Simulation summary

MgHfO3 in R3c was studied in a photodiode's simulation (drift-diffusion, with HSE06's gap and AMSET on r2SCAN's bands) (remark: for evenly absorbed light, since the calculation absorbs none), where its photodiode bandwidth equals 2.51 GHz and its saturation current density equals 1581.7 A/cm².